{"compound": "amorphous Al2O3 with 7.2 OH per nm²", "system": "reaction Mo(CO)6 → Mo(CO)5* + CO at a full inhibitor layer of butyl(dimethylamino)dimethylsilane (bound by SiMe2(nBu)(NMe2) + H* → SiC6H15* + C2H7N; 2.7 per nm²), less one molecule per cell,, 1.11 nm² cell, gas at 10 Pa", "method": "transition-state theory on r2SCAN+rVV10", "remark": "not checked against measurements; one patch of a glass that a learned potential made; the reference layer relaxed to a lower form; the slab has a lower form; with estimated vibrations", "Arrhenius parameter Ea for the rate constant from the adsorbed state at 250 °C [eV]": 1.57, "log10(ν / s⁻¹) of the reaction out of the adsorbed state at 250 °C": 12.3, "log10 of the surface reaction rate constant relative to the adsorbed state, k in s⁻¹, T = 250 °C": -2.8, "log10 of the rate constant of the reverse reaction in s⁻¹ at 250 °C": 4.6, "log10 of the reaction probability at 250 °C": -15.8}
{"compound": "amorphous Si3N4 with surface densities of 4.3 NH2 and 4.3 NH per nm²", "system": "reaction N-H* + RuCp2 → N-Ru(C5H5)* + CpH (RuCp2 = bis(cyclopentadienyl)ruthenium) at a full inhibitor layer of acetic acid (bound by AcOH + NH2* → C2H3O2* + NH3; 4.3 per nm²), 1.16 nm² supercell, gas pressure 10 Pa", "method": "transition-state theory on r2SCAN+rVV10", "remark": "not checked against measurements; its edge-sharing tetrahedra may be unusually reactive; one patch of a glass that a learned potential made; the slab has a lower form; with estimated vibrations", "Arrhenius parameter Ea for the rate constant from the adsorbed state at 250 °C [eV]": 3.21, "log10(ν / s⁻¹) of the reaction out of the adsorbed state at 250 °C": 11.8, "log10 of the surface reaction rate constant relative to the adsorbed state, k in s⁻¹, T = 250 °C": -19.2, "log10 of the rate constant of the reverse reaction in s⁻¹ at 250 °C": 4.4, "Arrhenius activation energy of the gaseous product's desorption step, 250 °C [eV]": 1.22, "log10 of the pre-exponential factor for product desorption in s⁻¹ at 250 °C": 18.4}
{"compound": "dehydrated a-SiO2 (1.4 free OH nm⁻², strained and exposed Si)", "system": "reaction BuSH → SBu* + H* (by S-H scission, opening one of the surface's Si-O bonds; BuSH = butanethiol), 1.45 nm² supercell, gas pressure 10 Pa", "method": "transition-state theory on r2SCAN+rVV10", "remark": "this method missed its lab check on sticking probabilities; one patch of a glass that a learned potential made; the slab has a lower form", "Arrhenius parameter Ea for the rate constant from the adsorbed state at 250 °C [eV]": 0.42, "log10(ν / s⁻¹) of the reaction out of the adsorbed state at 250 °C": 12.9, "log10 of the surface reaction rate constant relative to the adsorbed state, k in s⁻¹, T = 250 °C": 8.8, "log10 of the rate constant of the reverse reaction in s⁻¹ at 250 °C": 1.6, "log10(r_fwd / s⁻¹) per site at 250 °C, reverse reaction neglected": 4.3}
{"compound": "Cu native-oxide surrogate, Cu2O(100) with 5.6 bridging OH per square nanometer", "system": "reaction O-H* + butanal → O-(butanal·H)*, 1.43 nm² supercell, gas pressure 10 Pa", "method": "transition-state theory on optB88-vdW//r2SCAN+rVV10", "remark": "r2SCAN+rVV10 missed its lab check on sticking probabilities", "Arrhenius parameter Ea for the rate constant from the adsorbed state at 250 °C [eV]": 1.36, "log10 of the surface reaction rate constant relative to the adsorbed state, k in s⁻¹, T = 250 °C": -1.2, "log10 of the rate constant of the reverse reaction in s⁻¹ at 250 °C": -0.6, "log10(r_fwd / s⁻¹) per site at 250 °C, reverse reaction neglected": -7.3}
{"compound": "clean W(110) surface", "system": "reaction BuNH2 → C4H10N* + H* (by C-H scission; BuNH2 = butylamine), 1.13 nm² supercell, gas pressure 10 Pa", "method": "transition-state theory on optB88-vdW//r2SCAN+rVV10", "remark": "r2SCAN+rVV10 missed its lab check on sticking probabilities", "Arrhenius parameter Ea for the rate constant from the adsorbed state at 250 °C [eV]": 0.54, "log10 of the surface reaction rate constant relative to the adsorbed state, k in s⁻¹, T = 250 °C": 7.1, "log10 of the rate constant of the reverse reaction in s⁻¹ at 250 °C": 3.1, "log10 of the reaction probability at 250 °C": 0.0}
{"compound": "pristine (100) surface of TiN", "system": "reaction Si2Cl6 → SiCl3* + SiCl3*, 1.16 nm² supercell, gas pressure 10 Pa", "method": "transition-state theory on r2SCAN+rVV10", "remark": "this method missed its lab check on sticking probabilities; the adsorbed molecule has a nearly broken bond; with estimated vibrations", "Arrhenius parameter Ea for the rate constant from the adsorbed state at 250 °C [eV]": 0.64, "log10(ν / s⁻¹) of the reaction out of the adsorbed state at 250 °C": 12.8, "log10 of the surface reaction rate constant relative to the adsorbed state, k in s⁻¹, T = 250 °C": 6.7, "log10(r_fwd / s⁻¹) per site at 250 °C, reverse reaction neglected": 4.1}
{"compound": "bare Ru(0001)", "system": "reaction Ru(EtCp)2 → C14H17Ru* + H* (by C-H scission; Ru(EtCp)2 = bis(ethylcyclopentadienyl)ruthenium) at a full inhibitor layer of diethyl sulfide (bound by Et2S → C2H5S* + C2H5*; 2.5 per nm²), less one molecule per cell,, 1.57 nm² cell, gas at 10 Pa", "method": "transition-state theory on optB88-vdW//r2SCAN+rVV10", "remark": "not checked against measurements; an unconfirmed saddle; the inhibitors move aside, over an unknown barrier; with estimated vibrations", "Arrhenius parameter Ea for the rate constant from the adsorbed state at 250 °C [eV]": 0.69, "log10 of the surface reaction rate constant relative to the adsorbed state, k in s⁻¹, T = 250 °C": 6.4, "log10 of the rate constant of the reverse reaction in s⁻¹ at 250 °C": 9.3, "log10 of the reaction probability at 250 °C": -1.3}
{"compound": "amorphous HfO2 with 6.7×10¹⁴ OH/cm²", "system": "reaction C4H4N* + H2O → pyrrole + OH* at a full inhibitor layer of pyrrole (bound by pyrrole + OH* → C4H4N* + H2O; 3.3 per nm²), 1.19 nm² supercell, gas pressure 10 Pa", "method": "transition-state theory on ωB97M-V//r2SCAN+rVV10", "remark": "r2SCAN+rVV10 missed its lab check on layers' densities and losses; a higher saddle may lie on the way; one patch of a glass that a learned potential made", "Arrhenius parameter Ea for the rate constant from the adsorbed state at 250 °C [eV]": 0.75, "log10 of the surface reaction rate constant relative to the adsorbed state, k in s⁻¹, T = 250 °C": 4.9, "log10 of the rate constant of the reverse reaction in s⁻¹ at 250 °C": 4.0, "log10 of the reaction probability at 250 °C": -2.0}
{"compound": "clean Mo(110) surface", "system": "reaction Mo(PhEt)2 → C16H19Mo* + H* (by C-H scission; Mo(PhEt)2 = bis(ethylbenzene)molybdenum) at a full inhibitor layer of (dimethylamino)trimethylsilane (bound by SiMe3(NMe2) → SiC5H14N* + ½ H2; 2.0 per nm²), 1.54 nm² supercell, gas pressure 10 Pa", "method": "transition-state theory on rev-vdW-DF2//r2SCAN+rVV10", "remark": "not checked against measurements; an unconfirmed saddle; with estimated vibrations", "Arrhenius parameter Ea for the rate constant from the adsorbed state at 250 °C [eV]": 1.00, "log10 of the surface reaction rate constant relative to the adsorbed state, k in s⁻¹, T = 250 °C": 2.8, "log10 of the rate constant of the reverse reaction in s⁻¹ at 250 °C": 2.0}